First-principles data

crystal, case, theory, remark, a_iso(²⁷Al) [MHz], b(²⁷Al) = (A∥ − A_iso)/2 [MHz]
α-Al2O3, "N–Mg defect pair (N_O–Mg_Al), charge -1, spin 1/2, about C1 symmetry, nucleus: Al with 1 N at 1.86 Å and 5 O at 1.86 to 2.01 Å, 1.86 Å from the atom with the most spin", PBEsol on HSE06 geometries, the isotropic part lacks core polarization, -31.2, 0.72
AlN, "Hf–Ga defect pair (Hf_Al–Ga_Al), charge 0, spin 1/2, about C1 symmetry, nucleus: Al with 4 N at 1.87 to 1.90 Å, 5.33 Å from the atom with the most spin", r2SCAN on HSE06 geometries, the isotropic part lacks core polarization, 27.6, 1.28